the gas-phase reaction Ir(Me-amd)(cod) → Ir(cod) + Me-amd (Me-amd: N,N'-dimethylacetamidinato, cod: 1,5-cyclooctadiene) was studied in a collision-limit estimate on r2SCAN-D4//PBE0-D3(BJ) (remark: not checked against measurements), where its log10 of an upper bound on the high-pressure rate constant in s⁻¹ (200 °C) equals -28.5, its log10 of an upper bound on the high-pressure rate constant in s⁻¹ (300 °C) equals -19.9 and its log10 of an upper bound on the high-pressure rate constant in s⁻¹ (400 °C) equals -13.8.
Within a collision-limit estimate on r2SCAN-D4//PBE0-D3(BJ), the gas-phase reaction GaCl2(SH) → GaCl2 + SH (remark: not checked against measurements) is found to have a log10 of an upper bound on the high-pressure rate constant in s⁻¹ (200 °C) of -18.3, a log10 of an upper bound on the high-pressure rate constant in s⁻¹ (300 °C) of -12.1 and a log10 of an upper bound on the high-pressure rate constant in s⁻¹ (400 °C) of -7.7.
Within a collision-limit estimate on PBE0-D3(BJ), the gas-phase reaction InF → In + F (remark: not checked against measurements; spin-orbit coupling is treated only roughly) is found to have a log10 of an upper bound on the high-pressure rate constant in s⁻¹ (200 °C) of -41.0, a log10 of an upper bound on the high-pressure rate constant in s⁻¹ (300 °C) of -31.2 and a log10 of an upper bound on the high-pressure rate constant in s⁻¹ (400 °C) of -24.3.
the gas-phase reaction Ge(iPr)Cl3 → GeCl3 + iPr was studied in a collision-limit estimate on r2SCAN-D4//PBE0-D3(BJ) (remark: not checked against measurements), where its log10 of an upper bound on the high-pressure rate constant in s⁻¹ (200 °C) equals -10.4, its log10 of an upper bound on the high-pressure rate constant in s⁻¹ (300 °C) equals -5.1 and its log10 of an upper bound on the high-pressure rate constant in s⁻¹ (400 °C) equals -1.3.